First-principles data

DFT-r2SCAN run on Ca5YGa6 (space group Immm, orthorhombic) finished: electrons per atom (filled shells, Y 4d) = 2.2, band centre from the Fermi level (filled shells, Y 4d) = -2.36 eV, electrons per atom (filled shells, Ga 4s) = 1.5, band centre from the Fermi level (filled shells, Ga 4s) = -5.98 eV, electrons per atom (filled shells, Ga 4p) = 2.6, band centre from the Fermi level (filled shells, Ga 4p) = -1.62 eV